Formula & Symmetry & Method & Result \\
\hline
Mg$_5$Ni$_9$P$_7$ (magnesium nickel phosphide) & P$\bar{6}$ & r2SCAN meta-GGA & average Mg Bader charge 1.67 e; average Ni Bader charge -0.08 e; average P Bader charge -1.09 e \\
intermetallic Ag$_{13}$In$_2$ & P$\bar{1}$ & r2SCAN meta-GGA & average Ag Bader charge -0.06 e; average In Bader charge 0.40 e \\
As$_2$CsSe$_3$ & Pnma & r2SCAN+rVV10 & average Cs Bader charge 0.81 e; average As Bader charge 0.43 e; average Se Bader charge -0.56 e \\
Al$_2$Ir$_2$Mn$_2$TaV & P$\bar{4}$m2 & r2SCAN meta-GGA & average Ta Bader charge 1.33 e; average V Bader charge 1.17 e; average Mn Bader charge -0.38 e; average Ir Bader charge -2.91 e; average Al Bader charge 2.04 e \\
ordered Mg$_{0.25}$Cd$_{0.75}$O & Cmmm & r2SCAN meta-GGA & average Mg Bader charge 1.76 e; average Cd Bader charge 1.24 e; average O Bader charge -1.37 e \\
C$_{12}$H$_{12}$CoN$_8$ & P2$_1$/c & r2SCAN+rVV10 & average Co Bader charge 1.35 e; average C Bader charge 0.03 e; average N Bader charge -0.49 e; average H Bader charge 0.19 e \\
rutile CuF$_2$ & P4$_2$/mnm & r2SCAN+U & average Cu Bader charge 1.47 e; average F Bader charge -0.74 e \\
Co$_3$Sn$_2$S$_2$ (cobalt tin sulfide) & R$\bar{3}$m & r2SCAN meta-GGA & average Co Bader charge 0.08 e; average Sn Bader charge 0.66 e; average S Bader charge -0.78 e \\